Computed values

| formula | theory | remark | adhesion energy [meV Å⁻²] | interlayer distance d [angstrom] | interface dipole [eV] |
|---|---|---|---|---|---|
| monolayer indium monoselenide stacked on monolayer WTeS | r2SCAN+rVV10 | - | 14.66 | 3.349 | -0.001 |
| SnS2 on HfS2 | r2SCAN+rVV10 | - | 13.03 | 3.359 | -0.038 |
| monolayer tungsten diselenide stacked on monolayer platinum diselenide | r2SCAN+rVV10 | - | 16.10 | 3.542 | -0.104 |
| GeBi2Te4 on SnS2 | r2SCAN+rVV10 | - | 13.49 | 3.492 | -0.182 |
| monolayer WSTe stacked on monolayer platinum diselenide | r2SCAN+rVV10 | - | 16.88 | 3.674 | -0.255 |
| monolayer MoSi2N4 stacked on monolayer tin disulfide | r2SCAN+rVV10 | - | 16.06 | 3.365 | -0.088 |
| monolayer platinum dioxide stacked on monolayer hafnium trisulfide | r2SCAN+rVV10 | - | 16.56 | 3.004 | 0.165 |
| monolayer palladium disulfide stacked on monolayer MoSeTe | r2SCAN+rVV10 | - | 16.93 | 3.496 | 0.067 |
| monolayer HfSeS stacked on monolayer indium monoselenide | r2SCAN+rVV10 | - | 12.66 | 3.403 | 0.042 |
| monolayer W0.25Mo0.75S2 stacked on monolayer gallium selenide | r2SCAN+rVV10 | - | 14.80 | 3.492 | 0.048 |
| monolayer W0.5Mo0.5Te2 stacked on monolayer PtSeS | r2SCAN+rVV10 | - | 16.10 | 3.568 | -0.223 |
| Sb2Te2Se on HfS2 | r2SCAN+rVV10 | - | 14.36 | 3.485 | -0.175 |
| monolayer tin disulfide stacked on monolayer tungsten diselenide | r2SCAN+rVV10 | - | 14.89 | 3.446 | 0.056 |
| MoSeS on HfS2 | r2SCAN+rVV10 | - | 15.54 | 3.333 | 0.003 |
| monolayer MoSSe stacked on monolayer molybdenum diselenide | r2SCAN+rVV10 | - | 17.44 | 3.541 | -0.006 |
| WSeTe on WSe2 | r2SCAN+rVV10 | - | 17.67 | 3.754 | -0.061 |
| HfS3 on SnS2 | r2SCAN+rVV10 | - | 14.42 | 3.422 | -0.057 |
| monolayer PtSTe stacked on monolayer MoSSe | r2SCAN+rVV10 | - | 16.01 | 3.752 | -0.053 |
| monolayer lead iodide stacked on monolayer WSi2N4 | r2SCAN+rVV10 | - | 13.24 | 3.519 | 0.056 |
| monolayer PtSTe stacked on monolayer palladium disulfide | r2SCAN+rVV10 | - | 15.91 | 3.455 | -0.051 |
| monolayer MoTeSe stacked on monolayer tin disulfide | r2SCAN+rVV10 | - | 14.90 | 3.429 | 0.009 |
| TiNBr on SnS | r2SCAN+rVV10 | unreliable, as it has next to no gap | 14.54 | 3.395 | 0.722 |
| MoSeTe on GaS | r2SCAN+rVV10 | - | 14.50 | 3.762 | 0.005 |
| PtS2 on Mo0.25W0.75Se2 | r2SCAN+rVV10 | - | 16.25 | 3.474 | 0.107 |